DFT results

| formula | symmetry | case | functional | result |
|---|---|---|---|---|
| Pt₂B | Pnnm | - | GGA-PBEsol | minimum optical phonon frequency ω_min at the Γ point (imaginary modes negative) 59.60 cm^-1; dimensionless electron–phonon coupling λ_el-ph 0.365; conduction-electron mean free path at 300 K 10.75 nm |
| Ca₂ScS₃ | P3̄m1 | using the Ca₂YS₃ cell parameters | r²SCAN | minimum optical phonon frequency ω_min at the Γ point (imaginary modes negative) 122.0 cm^-1 |
| Na₄AuBr₃ | Cmmm | - | GGA-PBEsol | minimum optical phonon frequency ω_min at the Γ point (imaginary modes negative) 33.48 cm^-1; average high-frequency dielectric constant 3.627; long-wavelength refractive index n_∞ averaged over polarisation directions 1.905 |
| CrTiCN | R3m | external pressure of 7.5 GPa | r²SCAN | minimum optical phonon frequency ω_min at the Γ point (imaginary modes negative) 216.8 cm^-1 |
| Ca₃WO₆ | P2₁/c | (100) in-plane biaxial strain of -1.2% | GGA-PBEsol | minimum optical phonon frequency ω_min at the Γ point (imaginary modes negative) 73.31 cm^-1 |
| CdZn₄Se₅ | I4̄m2 | - | HSE06 | minimum optical phonon frequency ω_min at the Γ point (imaginary modes negative) 43.59 cm^-1 |
| RbLi2F3 | Immm | - | GGA-PBEsol | minimum optical phonon frequency ω_min at the Γ point (imaginary modes negative) 96.21 cm^-1 |
| Sc₄TiNbIn₆ | I4/mmm | - | GGA-PBEsol | minimum optical phonon frequency ω_min at the Γ point (imaginary modes negative) 71.70 cm^-1 |
| ZrSi2 | Cmcm | -3% biaxial strain in the (001) plane, other dimensions held | r²SCAN | minimum optical phonon frequency ω_min at the Γ point (imaginary modes negative) 171.2 cm^-1 |
| Zn₂GaAl₂ | P3̄m1 | - | GGA-PBEsol | minimum optical phonon frequency ω_min at the Γ point (imaginary modes negative) 82.87 cm^-1 |
| Ga₂AlAsSb₂ | P3m1 | using the Ga₂AlPSb₂ cell parameters | GGA-PBEsol | minimum optical phonon frequency ω_min at the Γ point (imaginary modes negative) 40.06 cm^-1 |
| NbRuCu₄ | F4̄3m | - | SevenNet-0 (machine-learned potential) | minimum optical phonon frequency ω_min at the Γ point (imaginary modes negative) 68.04 cm^-1 |
| InGa₂AlAs₄ | Pmm2 | +2.4% biaxial (100) strain at constant perpendicular cell length | r²SCAN | minimum optical phonon frequency ω_min at the Γ point (imaginary modes negative) 58.33 cm^-1 |
| BaCaAg₂Sn₂ | Imm2 | (100) in-plane biaxial strain of -0.75% | GGA-PBEsol | minimum optical phonon frequency ω_min at the Γ point (imaginary modes negative) 48.93 cm^-1 |
| InCl | Cmcm | +1.5% biaxial strain in the (001) plane | GGA-PBEsol | minimum optical phonon frequency ω_min at the Γ point (imaginary modes negative) 24.30 cm^-1 |
| Se₄O₉ | R3̄ | - | r2SCAN+D3(BJ) | minimum optical phonon frequency ω_min at the Γ point (imaginary modes negative) 74.57 cm^-1 |